Formula, Symmetry, Functional, Result
Ti2IrPd, P4/mmm, DFT-r2SCAN, ρλ product along the least favorable axis 10.5 ×10⁻¹⁶ Ω m²
SbOSe, C2, r²SCAN+rVV10, ΔH_f -0.8 eV/atom
YCr4Fe8, I4/mmm, DFT-r2SCAN, ρλ product along the least favorable axis 19.7 ×10⁻¹⁶ Ω m²; current spin polarization 30 %
RhIrIn2, Fm-3m, DFT-r2SCAN, average QTAIM atomic volume of Rh 17.4 Å^3; average QTAIM atomic volume of Ir 20.6 Å^3; average QTAIM atomic volume of In 14.2 Å^3
Sc4Ru2PtIn, R-3m, DFT-r2SCAN, abs(C_Q) for In 27.7 MHz; highest NQR transition frequency for In 4.62 MHz
TlDyIn2Cl6, R3, r²SCAN+rVV10, volume per atom 30 A^3/atom
AmZn5, P6/mmm, DFT-r2SCAN, unscreened free-carrier plasma energy ħω_p 4.25 eV; smallest eigenvalue of the unscreened plasma frequency tensor 4.10 eV; energy of the lowest plasmon mode 12.43 eV; Q_LSP (−ε′/ε″) at 633 nm 0.13; solar absorptance of an opaque sample 36 %; T_vis of a 10 nm film 21 %
Mg5Hf3, P4/mmm, DFT-r2SCAN, occupation n_5d per Hf atom 3.2; centre of gravity of the occupied Hf 5d states with respect to the Fermi energy -1.52 eV
Nb5Sn2Ge, I4/mcm, DFT-r2SCAN, Nb 4d contribution to N(E_F) in states per eV per Nb atom 0.73; Sn 5s contribution to N(E_F) in states per eV per Sn atom 0.014; Sn 5p contribution to N(E_F) in states per eV per Sn atom 0.14; Ge 4s contribution to N(E_F) in states per eV per Ge atom 0.015; Ge 4p contribution to N(E_F) in states per eV per Ge atom 0.080
C4H16Br3CeO4, P-1, r²SCAN+rVV10, saturation magnetization 0.035 T
double perovskite Sr2DySbO6, -, DFT-r2SCAN, ΔH_f -3.0 eV/atom
SrAg2GaS4, I-42m, DFT-r2SCAN, reflectance at 450 nm 19 %; reflectance at 550 nm 18 %; reflectance at 633 nm 18 %; reflectance at 650 nm 18 %
SrMg2Ir, Cmcm, DFT-r2SCAN, elastic constant C44 20.9 GPa; elastic constant C55 43.8 GPa; elastic constant C66 28.2 GPa
Ti2RuGa3, P63/mmc, DFT-r2SCAN, principal component of the electric field gradient at the titanium site 2.33 ×10²¹ V/m²; EFG asymmetry (Ti) 0.19; abs(C_Q) for Ti 13.9 MHz; highest NQR transition frequency for Ti 2.97 MHz; principal component of the electric field gradient at the ruthenium site 3.18 ×10²¹ V/m²; EFG asymmetry (Ru) 0.20
TlCoZrSe3, P21/m, r²SCAN+rVV10 shifted to the HSE06 gap, n_∞ 3.24; ε_∞ 10.5; refractive index at 589 nm 3.74; long-wavelength refractive-index anisotropy 0.434; birefringence at a wavelength of 589 nm 0.634; photon energy at which the direct absorption coefficient reaches 1 μm⁻¹ 1.17 eV
Y4Ni2GaGe4, C2/m, DFT-r2SCAN, occupation n_4d per Y atom 2.1; centre of gravity of the occupied Y 4d states with respect to the Fermi energy -2.51 eV; occupation n_3d per Ni atom 8.9; centre of gravity of the occupied Ni 3d states with respect to the Fermi energy -1.99 eV; occupation n_4s per Ga atom 1.2; centre of gravity of the occupied Ga 4s states with respect to the Fermi energy -6.33 eV
La6Ag5In, Cmmm, DFT-r2SCAN, occupation n_5s per In atom 1.2; centre of gravity of the occupied In 5s states with respect to the Fermi energy -5.45 eV; occupation n_5p per In atom 2.2; centre of gravity of the occupied In 5p states with respect to the Fermi energy -1.45 eV
Mg2NiSbO6, P21/m, r²SCAN+U, occupation n_2p per O atom 5.2; DOS-weighted average of E − E_VBM over occupied O 2p states -2.66 eV
Hf2ZrC3, Pnma, DFT-r2SCAN, ΔH_f -1.1 eV/atom
C6H6AgClN4O4, P-1, r²SCAN+rVV10, nearest-neighbour N–H distance 1.02 Å; nearest-neighbour C–H distance 1.08 Å; nearest-neighbour C–N distance 1.33 Å; nearest-neighbour spacing d(C–C) 1.39 Å; nearest-neighbour O–Cl distance 1.44 Å; nearest-neighbour Ag–N distance 2.11 Å
C14H28Eu2N4O24, P-1, DFT-HSE06, computed E_g (direct) 3.21 eV
Gd(HF)(BF4)2F, P21/m, DFT-r2SCAN, G 23.1 GPa; Young modulus 59.9 GPa; Poisson's ratio (μ) 0.30; D_calc 3.81 g/cm³; K 48.3 GPa; universal anisotropy factor A_U 1.1
SrZn2Al, Pnma, DFT-r2SCAN, CIELAB lightness L* 79; CIELAB red-green coordinate a* 1; colour coordinate b* -1; C* 1
Ba3Ga2NbO9, P-3m1, DFT-HSE06, maximum absolute local magnetic moment on O (atomic-sphere integration) 0.33 μ_B
Ba2Rh2In, C2/c, DFT-r2SCAN, bulk modulus B_0 54 GPa
Ni2Cu8Au, C2/m, DFT-r2SCAN, volume-normalised absorption cross-section of a small spherical particle in water over 400–700 nm 21 μm²/μm³; volume-normalised absorption cross-section of a small spherical particle in water over 700–1350 nm 4.0 μm²/μm³
TlAg3F7, Cm, DFT-r2SCAN, volume per atom 15 A^3/atom
Cs2MgF4, I4/mmm, DFT-r2SCAN, elastic constant C11 71.7 GPa; elastic constant C12 33.8 GPa; elastic constant C13 21.0 GPa; elastic constant C33 52.5 GPa; elastic constant C44 11.9 GPa; elastic constant C66 38.9 GPa
Fr4AtBr3, Cmmm, DFT-r2SCAN, r2SCAN band gap before spin-orbit correction 3.76 eV
Sc2TiO5, Pnma, DFT-r2SCAN, hole effective mass along the c axis 2.3 m_e; hole effective mass along [010] 4.8 m_e; hole eff. mass (a direction) 8.7 m_e
LaPtCuIn2, P4/nmm, DFT-r2SCAN, D(E_F) with spin-orbit interaction 0.69 per eV per atom
Cu3Co3S8, R-3m, DFT-r2SCAN, ρλ product along the least favorable axis 23.7 ×10⁻¹⁶ Ω m²